Computed values

Calculations on a surface Co atom (bonded to 9 Co, and to O of the adsorbate; 0.1 Å above the adsorbate-free surface's top heavy atom; one of 3 alike) beside the adsorbed product of the step MoO2Cl2 → MoO2Cl* + Cl* on bare Co(0001) (coverage 1.19 per nm²) with r²SCAN on r²SCAN+rVV10 geometries (remark: the product may have lower forms) yield an initial-state Bader charge of Co (no core hole) of 0.16 e, a Co Bader charge (core-hole state, incl. hole charge) of 0.04 e, a Co local magnetic moment (spin part, ground state) of 1.88 Bohr magnetons, a local spin moment of Co in the presence of the core hole of 0.53 Bohr magnetons and a max–min spread in initial-state Co 2p3/2 chemical shifts among like atoms of 0.12 eV.